Simulation summary

Task: estimate the r²SCAN result for CuMn2O5Sr [Pnma, #62].
Answer: formation energy from the elements -2.05 eV per atom

Task: estimate the r²SCAN result for F2MgMn2Na2P2 [P-3m1, #164].
Answer: formation energy from the elements -1.53 eV per atom

Q: What does r²SCAN give for CuHf2O5 [Pnma, #62]?
A: The formation energy from the elements is -2.92 eV per atom.

Q: What does r²SCAN give for CCaO3 [P2_1/c, #14]?
A: The formation energy from the elements is -2.15 eV per atom.
In the lab, CCaO3 (R-3c) shows a formation enthalpy of -2.5032 eV/atom (298 K).

Task: estimate the r²SCAN+rVV10 result for BCN [Cm, #8].
Answer: formation energy from the elements -0.89 eV per atom

Q: What does r²SCAN+rVV10 give for Cu4O4Sn [P4/mmm, #123]?
A: The formation energy from the elements is -0.71 eV per atom.

Task: estimate the r²SCAN result for Fe6Co2Rh3Ga [P2/m].
Answer: formation energy from the elements -0.24 eV per atom

Task: estimate the r²SCAN result for InNSc [P-3m1, #164].
Answer: formation energy from the elements -1.09 eV per atom

Task: estimate the r²SCAN+rVV10 result for Ca4ZrSi4O14·5H2O [P1, #1].
Answer: formation energy from the elements -2.44 eV per atom

Q: What does r²SCAN+rVV10 give for AsBaLi [P-6m2, #187]?
A: The formation energy from the elements is -1.15 eV per atom.

Q: What does r²SCAN give for O4Ru3 [P2/m, #10]?
A: The formation energy from the elements is -0.95 eV per atom.

Q: What does r²SCAN give for CoRu5 [P-6m2, #187]?
A: The formation energy from the elements is 0.07 eV per atom.

Q: What does r²SCAN give for NTiY [P-42_1m, #113]?
A: The formation energy from the elements is -1.34 eV per atom.

Task: estimate the r²SCAN result for FeGaGe2 [I4/mmm, #139] (without spin polarization).
Answer: formation energy from the elements 0.13 eV per atom

Task: estimate the r²SCAN result for BBe3Si2Zr3 [Fdd2, #43].
Answer: formation energy from the elements -0.72 eV per atom

Task: estimate the r²SCAN+rVV10 result for BeGaP3Si [P1, #1].
Answer: formation energy from the elements -0.46 eV per atom

Q: What does r²SCAN give for HfSi2N4 [Cmce]?
A: The formation energy from the elements is -1.26 eV per atom.

Task: estimate the r²SCAN+U+rVV10 result for GeMgO6Te [P312, #149].
Answer: formation energy from the elements -1.90 eV per atom

Task: estimate the r²SCAN result for Al2CuP5Sn2 [C2, #5].
Answer: formation energy from the elements -0.36 eV per atom

Q: What does r²SCAN+rVV10 give for CuCoAuSe3 [Pca21]?
A: The formation energy from the elements is -0.18 eV per atom.

Q: What does r²SCAN give for O5W3 [Pnma, #62]?
A: The formation energy from the elements is -1.89 eV per atom.

Q: What does r²SCAN give for Zr3Ti2Mn3 [C2] (no spin)?
A: The formation energy from the elements is 0.08 eV per atom.

Q: What does r²SCAN give for Ge2TaV [Pbam, #55]?
A: The formation energy from the elements is -0.27 eV per atom.

Task: estimate the r²SCAN result for Mg2S4Ti [Cmmm, #65].
Answer: formation energy from the elements -1.57 eV per atom

Q: What does r²SCAN+rVV10 give for AlBa2N3Ni [Pca2_1, #29]?
A: The formation energy from the elements is -0.92 eV per atom.

Q: What does r²SCAN+U give for AgF5Fe [C2/c, #15]?
A: The formation energy from the elements is -2.06 eV per atom.

Task: estimate the r²SCAN result for Al2InMn [P4/nmm, #129].
Answer: formation energy from the elements -0.17 eV per atom

Q: What does r²SCAN give for Co3CuNi3 [P2/m, #10]?
A: The formation energy from the elements is 0.00 eV per atom.

Q: What does r²SCAN give for CrLi2NbO8V2 [C2/c, #15]?
A: The formation energy from the elements is -2.61 eV per atom.

Task: estimate the r²SCAN+rVV10 result for Sn2O4Se [P-3m1].
Answer: formation energy from the elements -1.29 eV per atom

Q: What does r²SCAN give for AgCs3I2 [P-3m1, #164]?
A: The formation energy from the elements is -1.12 eV per atom.

Task: estimate the r²SCAN+rVV10 result for BC8Rb [Ama2, #40].
Answer: formation energy from the elements -0.10 eV per atom